| Compound | Symmetry | Theory | Remark | E_mix (ref. CsRb₂LaI₆ and CsK₂LaI₆, both R3) [meV/atom] |
|---|---|---|---|---|
| CsKRbLaI6 | R3 | LDA | doubtful: it includes the strain energy of another functional's geometry | -1.187 |